First-principles data

compound & symmetry & method & result \\
\hline
K2Ni(CO3)(PO4) & P21/m & r2SCAN+U & main component V$_{zz}$ of the EFG tensor at K -1.55 ×10²¹ V/m²; EFG asymmetry parameter η at the K site 0.79; modulus of the potassium nuclear quadrupole coupling e²Qq/h 2.25 MHz; highest-frequency K NQR line 1.24 MHz; main component V$_{zz}$ of the EFG tensor at Ni -1.32 ×10²¹ V/m²; EFG asymmetry parameter η at the Ni site 0.62 \\
VMgO$_3$ & #62 & r2SCAN+U & main component V$_{zz}$ of the EFG tensor at Mg -1.63 ×10²¹ V/m²; EFG asymmetry parameter η at the Mg site 0.80; modulus of the magnesium nuclear quadrupole coupling e²Qq/h 7.85 MHz; highest-frequency Mg NQR line 2.14 MHz; main component V$_{zz}$ of the EFG tensor at V 3.23 ×10²¹ V/m²; EFG asymmetry parameter η at the V site 0.88 \\
Ag$_2$LiAsO$_4$ & #82 & r2SCAN meta-GGA & main component V$_{zz}$ of the EFG tensor at Li -0.036 ×10²¹ V/m²; EFG asymmetry parameter η at the Li site 0.00; modulus of the lithium nuclear quadrupole coupling e²Qq/h 0.035 MHz; highest-frequency Li NQR line 0.017 MHz; main component V$_{zz}$ of the EFG tensor at As 0.26 ×10²¹ V/m²; EFG asymmetry parameter η at the As site 0.00 \\
Au$_3$Nb$_{12}$Ta & #47 & r2SCAN meta-GGA & main component V$_{zz}$ of the EFG tensor at Ta 2.36 ×10²¹ V/m²; EFG asymmetry parameter η at the Ta site 0.55; modulus of the tantalum nuclear quadrupole coupling e²Qq/h 181 MHz; highest-frequency Ta NQR line 37.6 MHz \\
TiLiKF$_6$ & #149 & r2SCAN meta-GGA & main component V$_{zz}$ of the EFG tensor at K -1.57 ×10²¹ V/m²; EFG asymmetry parameter η at the K site 0.00; modulus of the potassium nuclear quadrupole coupling e²Qq/h 2.29 MHz; highest-frequency K NQR line 1.14 MHz; main component V$_{zz}$ of the EFG tensor at Li -0.027 ×10²¹ V/m²; EFG asymmetry parameter η at the Li site 0.00 \\
Ra2PaF11 & Ibam & r2SCAN meta-GGA & main component V$_{zz}$ of the EFG tensor at Ra 29.3 ×10²¹ V/m²; EFG asymmetry parameter η at the Ra site 0.94; main component V$_{zz}$ of the EFG tensor at Pa 42.5 ×10²¹ V/m²; EFG asymmetry parameter η at the Pa site 0.29 \\
tavorite-type Li$_2$FeVP$_2$O$_8$F$_2$ & - & r2SCAN+U & main component V$_{zz}$ of the EFG tensor at V -6.67 ×10²¹ V/m²; EFG asymmetry parameter η at the V site 0.85; modulus of the vanadium nuclear quadrupole coupling e²Qq/h 8.39 MHz; highest-frequency V NQR line 1.66 MHz; main component V$_{zz}$ of the EFG tensor at P -1.49 ×10²¹ V/m²; EFG asymmetry parameter η at the P site 0.37 \\
Ta$_2$KTe$_4$ & #12 & r2SCAN+rVV10 & main component V$_{zz}$ of the EFG tensor at K -2.36 ×10²¹ V/m²; EFG asymmetry parameter η at the K site 0.12; modulus of the potassium nuclear quadrupole coupling e²Qq/h 3.45 MHz; highest-frequency K NQR line 1.73 MHz; main component V$_{zz}$ of the EFG tensor at Ta 12.6 ×10²¹ V/m²; EFG asymmetry parameter η at the Ta site 0.72 \\
ScNiRbF$_6$ & #74 & r2SCAN+U & main component V$_{zz}$ of the EFG tensor at Rb -2.15 ×10²¹ V/m²; EFG asymmetry parameter η at the Rb site 0.19; modulus of the rubidium nuclear quadrupole coupling e²Qq/h 6.93 MHz; highest-frequency Rb NQR line 3.49 MHz; main component V$_{zz}$ of the EFG tensor at Ni -3.83 ×10²¹ V/m²; EFG asymmetry parameter η at the Ni site 0.05 \\
AlCo$_6$Ti & #123 & r2SCAN meta-GGA & main component V$_{zz}$ of the EFG tensor at Ti -0.02 ×10²¹ V/m²; main component V$_{zz}$ of the EFG tensor at Al 0.06 ×10²¹ V/m²; EFG asymmetry parameter η at the Al site 0.00; modulus of the aluminum nuclear quadrupole coupling e²Qq/h 0.222 MHz; highest-frequency Al NQR line 0.066 MHz \\
BiSeO$_3$Cl & #62 & r2SCAN meta-GGA & main component V$_{zz}$ of the EFG tensor at Bi -20.4 ×10²¹ V/m²; EFG asymmetry parameter η at the Bi site 0.22; modulus of the bismuth nuclear quadrupole coupling e²Qq/h 209 MHz; highest-frequency Bi NQR line 34.6 MHz; main component V$_{zz}$ of the EFG tensor at Se -35.3 ×10²¹ V/m²; EFG asymmetry parameter η at the Se site 0.12 \\
PdV$_2$TiN & #123 & r2SCAN meta-GGA & main component V$_{zz}$ of the EFG tensor at Ti -6.72 ×10²¹ V/m²; EFG asymmetry parameter η at the Ti site 0.13; modulus of the titanium nuclear quadrupole coupling e²Qq/h 40.1 MHz; highest-frequency Ti NQR line 8.58 MHz; main component V$_{zz}$ of the EFG tensor at V -6.91 ×10²¹ V/m²; EFG asymmetry parameter η at the V site 0.01 \\
Sc6Au2ON & Fm-3m & r2SCAN meta-GGA & main component V$_{zz}$ of the EFG tensor at Sc -3.25 ×10²¹ V/m²; EFG asymmetry parameter η at the Sc site 0.00; modulus of the scandium nuclear quadrupole coupling e²Qq/h 17.3 MHz; highest-frequency Sc NQR line 3.70 MHz; main component V$_{zz}$ of the EFG tensor at Au 0.00 ×10²¹ V/m²; main component V$_{zz}$ of the EFG tensor at O 0.00 ×10²¹ V/m² \\
ThCu$_2$K$_2$Te$_4$ & #12 & r2SCAN+rVV10 & main component V$_{zz}$ of the EFG tensor at K -0.55 ×10²¹ V/m²; EFG asymmetry parameter η at the K site 0.18; modulus of the potassium nuclear quadrupole coupling e²Qq/h 0.800 MHz; highest-frequency K NQR line 0.402 MHz; main component V$_{zz}$ of the EFG tensor at Cu 1.61 ×10²¹ V/m²; EFG asymmetry parameter η at the Cu site 0.47 \\
ZnTa$_4$B & #124 & r2SCAN meta-GGA & main component V$_{zz}$ of the EFG tensor at Ta -8.29 ×10²¹ V/m²; EFG asymmetry parameter η at the Ta site 0.69; modulus of the tantalum nuclear quadrupole coupling e²Qq/h 635 MHz; highest-frequency Ta NQR line 129 MHz; main component V$_{zz}$ of the EFG tensor at Zn 1.29 ×10²¹ V/m²; EFG asymmetry parameter η at the Zn site 0.00 \\
Ca3Pd2Al9 & Immm & r2SCAN meta-GGA & main component V$_{zz}$ of the EFG tensor at Pd -3.23 ×10²¹ V/m²; EFG asymmetry parameter η at the Pd site 0.86; modulus of the palladium nuclear quadrupole coupling e²Qq/h 51.5 MHz; highest-frequency Pd NQR line 13.9 MHz \\